First-principles data

Formula & Space group & System & Functional & Remark & Surface energy [J m⁻²] \\
\hline
Al2Se3 & Cc & (010) surface & r2SCAN & - & 0.4 \\
La3AuO & Pm-3m, cubic & (110) surface plane & r2SCAN+rVV10 & - & 1.1 \\
Cu4Au5 & I4/mmm, tetragonal & (100) surface plane & r2SCAN & - & 1.2 \\
L12 MnNi3 & - & (221) surface plane & r2SCAN & - & 2.4 \\
AuSi & Cmcm, orthorhombic & (110) surface plane & r2SCAN & - & 0.7 \\
HfZr2O & Pnna, orthorhombic & (011) surface plane & r2SCAN & - & 1.9 \\
mariinskite (beryllium chromite) & - & (011) surface plane & r2SCAN+U & may be polar & 2.1 \\
Ti5TaC3 & C2/m & (100) surface & r2SCAN & - & 2.1 \\